First-principles data

Q: What does r²SCAN give for Pd7AgAs2 (I4/mmm)?
A: The ΔH_f is -0.28 eV per atom.

Q: What does r²SCAN give for N₃TiV₂ (No. 71)?
A: The ΔH_f is -1.50 eV per atom.

Task: estimate the HSE result for double perovskite La₂O₆TiZn.
Answer: ΔH_f -3.12 eV per atom

Q: What does r2SCAN+rVV10 give for Au₇Zn (No. 225)?
A: The ΔH_f is -0.05 eV per atom.

Q: What does r²SCAN give for CuLi₂Mg₂ (No. 166)?
A: The ΔH_f is -0.06 eV per atom.

Q: What does r²SCAN give for Ir₃La₆Pd (No. 38)?
A: The ΔH_f is -0.67 eV per atom.

Q: What does r²SCAN give for CGa₁₂O₁₂Zr₃₆ (No. 25) (spin-restricted)?
A: The ΔH_f is -1.46 eV per atom.

Q: What does HSEsol give for Bi6O8S (R-3)?
A: The ΔH_f is -1.07 eV per atom.

Q: What does r²SCAN give for F₇₂In₁₂NP₁₁ (No. 164)?
A: The ΔH_f is -2.44 eV per atom.

Q: What does r²SCAN give for GeS₄Th₅ (No. 71)?
A: The ΔH_f is -1.82 eV per atom.

Experimentally, Al2BaO4 (P63) has a formation enthalpy of -2326 kJ/mol.
Task: estimate the r2SCAN+rVV10 result for high-temperature hexagonal Al₂BaO₄.
Answer: ΔH_f -3.36 eV per atom

Task: estimate the r2SCAN+rVV10 result for HgGaSbTe (R3m).
Answer: ΔH_f -0.18 eV per atom